{"compound": "ferroelectric orthorhombic HfO2", "system": "silicon replacing hafnium neighboring a missing oxygen atom, charge +1, spin 1/2, on the O site with 4 Hf at a mean 2.18 Å, about C1 symmetry, nucleus: O with 4 Hf at 2.12 to 2.32 Å, 4.11 Å from the atom with the most spin", "method": "DD-PBE0 on HSE06 geometries", "remark": "the electron may be partly the host's own", "¹⁷O isotropic hyperfine coupling constant [MHz]": -6.78, "anisotropic ¹⁷O hyperfine coupling constant b (A∥ = a + 2b) [MHz]": -2.85, "Voronoi spin population of the atom [electrons]": 0.047}
{"compound": "theta-Al2O3", "system": "fluorine replacing oxygen neighboring an interstitial hydrogen atom, charge -1, spin 1/2, on the O site with 3 Al at a mean 1.83 Å, about C1 symmetry, nucleus: O with 4 Al at 1.80 to 1.97 Å, 1.8 Å from the atom with the most spin", "method": "PBEsol on HSE06 geometries", "remark": "this charge is never the stable one", "¹⁷O isotropic hyperfine coupling constant [MHz]": -90.4, "anisotropic ¹⁷O hyperfine coupling constant b (A∥ = a + 2b) [MHz]": -5.47, "CQ(¹⁷O) [MHz]": 0.44, "Voronoi spin population of the atom [electrons]": 0.050}
{"compound": "ordered Hf0.5Zr0.5O2", "space_group": "#7", "system": "tungsten replacing hafnium neighboring a native oxygen interstitial, polar orthorhombic phase, Hf and Zr in alternate (001) planes, charge -2, spin 1, about C1 symmetry, nucleus: O with 1 W at 2.01 Å, 1 Zr at 2.11 Å and 1 Hf at 2.15 Å, 2.01 Å from the atom with the most spin", "method": "HSE06", "¹⁷O isotropic hyperfine coupling constant [MHz]": 2.01, "anisotropic ¹⁷O hyperfine coupling constant b (A∥ = a + 2b) [MHz]": -2.19, "CQ(¹⁷O) [MHz]": 3.11, "asymmetry of the EFG tensor": 0.65, "Voronoi spin population of the atom [electrons]": 0.068, "s-projected spin magnetization within the atom's PAW sphere [electrons]": -0.001}
{"compound": "monoclinic ZrO2", "space_group": "P21/c", "system": "Ga on Zr's site next to Ge on Zr's site, charge 0, spin 1/2, about C1 symmetry, nucleus: O with 1 Ge at 1.88 Å and 1 Zr at 2.37 Å, with the most spin", "method": "DD-PBE0 on HSE06 geometries", "remark": "a lower, rearranged state exists", "¹⁷O isotropic hyperfine coupling constant [MHz]": -68.7, "anisotropic ¹⁷O hyperfine coupling constant b (A∥ = a + 2b) [MHz]": -92.1, "CQ(¹⁷O) [MHz]": 9.80, "Voronoi spin population of the atom [electrons]": 0.589}